Calculated properties

Formula; Case; Method; Remark; Result
amorphous SiO2 surface at a coverage of 4.1 OH per nm²; "N atom (in C4H12N, which has no bond to the surface; bonded to 2 H and 2 C; donating 2 H bonds to O) of reacted HNEt2 (turned into C4H12N (with H from the slab, with no bond to the surface)), adsorbed at an areal density of 0.69/nm²"; r2SCAN ΔSCF on r2SCAN+rVV10 geometries; "not checked against measurements; one small patch, and a learned potential made the glass; the surface is metastable, as it has a lower form; other products may be lower"; "core-level N 1s binding-energy shift (relative to N bonded to H and 2 C in gaseous HNEt2) 2.70 eV; initial-state part of the N 1s shift (relative to N bonded to H and 2 C in gaseous HNEt2) 3.55 eV; final-state (screening) part of the N 1s shift (relative to N bonded to H and 2 C in gaseous HNEt2) -0.85 eV"
amorphous HfO2 with 6.7 OH per nm²; N atom (bonded to 2 C and Si, and to Hf of the surface) of intact adsorbed trimethyl(pyrrolidino)silane, coverage 0.84 per nm²; r2SCAN ΔSCF on r2SCAN+rVV10 geometries; "not checked against measurements; one small patch, and a learned potential made the glass"; "core-level N 1s binding-energy shift (relative to N bonded to 2 C and Si in gaseous SiMe3(NC4H8)) -0.11 eV; initial-state part of the N 1s shift (relative to N bonded to 2 C and Si in gaseous SiMe3(NC4H8)) 1.26 eV; final-state (screening) part of the N 1s shift (relative to N bonded to 2 C and Si in gaseous SiMe3(NC4H8)) -1.37 eV"
β-Si3N4; Ga substituting for Si, charge -1, atom: N with 2 Si at 1.68 Å and 1 Ga at 1.88 Å, 1.9 Å from the defect; HSE06 ΔSCF on r2SCAN geometries; such values missed their lab check; "core-level N 1s binding-energy shift (relative to the same site in the perfect crystal) -1.33 eV; core-level N 1s binding-energy shift (relative to the mean over N's sites in the perfect crystal) -1.23 eV"
Si-I; pair made of substitutional Sb and substitutional N, charge 0, atom: N with 3 Si at 1.83 to 1.84 Å, part of the defect; r2SCAN ΔSCF; "such values missed their lab check; one k-point can split like atoms by about 0.3 eV"; "core-level N 1s binding-energy shift (relative to N on Si's site at charge -1) 0.36 eV; initial-state part of the N 1s shift (relative to N on Si's site at charge -1) 0.33 eV; final-state (screening) part of the N 1s shift (relative to N on Si's site at charge -1) 0.03 eV"
Mo(110)-(2×1)-O (θ = 1/2, 3-fold hollow sites); "N atom (bonded to H, C and N; donating an H bond to O) of intact adsorbed 1,2,4-triazole, adsorbed at an areal density of 0.89/nm²"; RPBE ΔSCF on r2SCAN+rVV10 geometries; not checked against measurements; core-level N 1s binding-energy shift (relative to N bonded to H, C and N in gaseous triazole, after adding the adsorbate-free surface's work function) -1.56 eV